DFT results

TiAg [P-6m2] (1/1 SL) was studied in DFT (PBEsol), where its (ρλ)_c equals 8.003 10⁻¹⁶ Ω m².
Ag5Si [P-62m] was studied in r2SCAN meta-GGA, where its (ρλ)_c equals 9.528 10⁻¹⁶ Ω m².
Within r2SCAN meta-GGA, LaScAuSi2 [I-4m2] is found to have a (ρλ)_c of 15.18 10⁻¹⁶ Ω m².
BaCa2LaCu [P4/mmm] was studied in r2SCAN meta-GGA, where its (ρλ)_c equals 18.18 10⁻¹⁶ Ω m².
Within r2SCAN meta-GGA, BaZn [P4/mmm] is found to have a (ρλ)_c of 13.71 10⁻¹⁶ Ω m² and a total energy with respect to the CsCl structure type of -1.26 meV/atom.
Within DFT (PBEsol), RuCuAl2 [R3m] (in the AgCuAl2 lattice) is found to have a (ρλ)_c of 8.461 10⁻¹⁶ Ω m².
Nb2WAu2 [I4/mmm] was studied in r2SCAN meta-GGA, where its (ρλ)_c equals 14.97 10⁻¹⁶ Ω m².
Ti2AuNiAl2 [P-6m2] was studied in r2SCAN meta-GGA, where its (ρλ)_c equals 4.333 10⁻¹⁶ Ω m².